First-principles data

Task: estimate the PBEsol on HSE06 geometries result for Cr at an interstitial site in Ge (germanium) (at the measured lattice, charge +1, spin 5/2, about Td symmetry, nucleus: Ge with 4 Ge at 2.43 to 2.51 Å and 1 Cr at 2.58 Å, 2.58 Å from the atom with the most spin, mean of 4 alike) (remark: the isotropic part lacks core polarization).
Answer: isotropic ⁷³Ge hyperfine constant 2.34 MHz and ⁷³Ge axial hyperfine parameter b (defined by A∥ = a + 2b) 0.37 MHz

Task: estimate the DD-PBE0 on HSE06 geometries result for La-site Ge neighboring a vacant La site in hexagonal lanthana in P-3m1 (charge -1, spin 1/2, about C1 symmetry, nucleus: Ge with 4 O at 1.76 to 1.79 Å, part of the defect, 3.37 Å from the atom with the most spin) (remark: this charge is never the stable one; the isotropic part lacks core polarization).
Answer: isotropic ⁷³Ge hyperfine constant 2.29 MHz and ⁷³Ge axial hyperfine parameter b (defined by A∥ = a + 2b) -0.09 MHz

Task: estimate the PBEsol on HSE06 geometries result for Ge-site Zn in rutile germania in P42/mnm (charge -1, spin 1/2, about D2h symmetry, nucleus: Ge with 6 O at 1.87 to 1.92 Å, 3.42 Å from the atom with the most spin, mean of 4 alike) (remark: not a gapped ground state in this method; the isotropic part lacks core polarization).
Answer: isotropic ⁷³Ge hyperfine constant 1.56 MHz and ⁷³Ge axial hyperfine parameter b (defined by A∥ = a + 2b) -0.15 MHz

Task: estimate the HSE06 result for interstitial F next to interstitial O in zinc-blende SiGe in F-43m (an ordered alloy, charge 0, spin 1/2, about Cs symmetry, nucleus: Ge with 3 Si at 2.38 to 2.40 Å and 1 O at 2.61 Å, with the most spin) (remark: this charge is never the stable one; sensitive to the k-mesh; the isotropic part lacks core polarization).
Answer: isotropic ⁷³Ge hyperfine constant -72.4 MHz and ⁷³Ge axial hyperfine parameter b (defined by A∥ = a + 2b) -20.3 MHz

Q: What does PBEsol on HSE06 geometries give for Al-site Ge neighboring Al-site La in α-aluminum oxide in R-3c (charge 0, spin 1/2, about C1 symmetry, nucleus: Ge with 6 O at 1.94 to 2.15 Å, part of the defect and with the most spin) (remark: this charge is never the stable one; the isotropic part lacks core polarization)?
A: The isotropic ⁷³Ge hyperfine constant is -1367 MHz and the ⁷³Ge axial hyperfine parameter b (defined by A∥ = a + 2b) is -2.31 MHz.

Q: What does DD-PBE0 on HSE06 geometries give for Al-site Ge neighboring Al-site Ge in AlN (aluminum nitride) (charge -1, spin 1/2, about Cs symmetry, nucleus: Ge with 4 N at 1.88 to 2.01 Å, part of the defect and with the most spin) (remark: this charge is never the stable one; the isotropic part lacks core polarization)?
A: The isotropic ⁷³Ge hyperfine constant is -616 MHz and the ⁷³Ge axial hyperfine parameter b (defined by A∥ = a + 2b) is -8.96 MHz.

Task: estimate the DD-PBE0 on HSE06 geometries result for Ge on Ga's site next to interstitial F in wurtzite GaN in P63mc (charge +1, spin 1/2, about C1 symmetry, nucleus: Ge with 4 N at 1.89 to 1.91 Å, part of the defect, 4.11 Å from the atom with the most spin) (remark: this charge is never the stable one; the isotropic part lacks core polarization).
Answer: isotropic ⁷³Ge hyperfine constant 0.18 MHz and ⁷³Ge axial hyperfine parameter b (defined by A∥ = a + 2b) -0.06 MHz

Task: estimate the PBEsol on HSE06 geometries result for P-site Ge in InP (indium phosphide) (charge 0, spin 1/2, about C1 symmetry, nucleus: Ge with 4 In at 2.57 to 2.70 Å, part of the defect and with the most spin) (remark: sensitive to the k-mesh; the isotropic part lacks core polarization).
Answer: isotropic ⁷³Ge hyperfine constant 0.97 MHz and ⁷³Ge axial hyperfine parameter b (defined by A∥ = a + 2b) -10.2 MHz

Q: What does PBEsol on HSE06 geometries give for Zr-site Ge neighboring F at an interstitial site in baddeleyite (zirconium dioxide) (charge 0, spin 1/2, about C1 symmetry, nucleus: Ge with 4 O at 1.80 to 1.83 Å, part of the defect, 3.57 Å from the atom with the most spin) (remark: a lower, rearranged state exists; the isotropic part lacks core polarization)?
A: The isotropic ⁷³Ge hyperfine constant is 0.20 MHz and the ⁷³Ge axial hyperfine parameter b (defined by A∥ = a + 2b) is -0.04 MHz.

Q: What does HSE06 give for Si-site Ge neighboring Si on the N site in beta-silicon nitride (charge +2, spin 1/2, on the N site with 3 Si at a mean 1.74 Å, about Cs symmetry, nucleus: Ge with 5 N at 2.50 to 2.87 Å and 3 Si at 2.50 to 2.83 Å, part of the defect and with the most spin) (remark: the isotropic part lacks core polarization)?
A: The isotropic ⁷³Ge hyperfine constant is 22.1 MHz and the ⁷³Ge axial hyperfine parameter b (defined by A∥ = a + 2b) is -20.7 MHz.